a learned potential, on a structure that the potential relaxed and DFT didn't gives Al3NbScZr [R3m] a volume by a learned potential, on a structure that it relaxed and DFT didn't of 18.63 Å³ per atom, a formation energy by a learned potential, on a structure that it relaxed and DFT didn't of -0.434 eV per atom and an energy above rivals by a learned potential, on a structure that it relaxed and DFT didn't of 30 meV per atom.
a learned potential, on a structure that the potential relaxed and DFT didn't gives GaMo2N [P6_3/mmc] a volume by a learned potential, on a structure that it relaxed and DFT didn't of 12.65 Å³ per atom, a formation energy by a learned potential, on a structure that it relaxed and DFT didn't of -0.221 eV per atom and an energy above rivals by a learned potential, on a structure that it relaxed and DFT didn't of 155 meV per atom.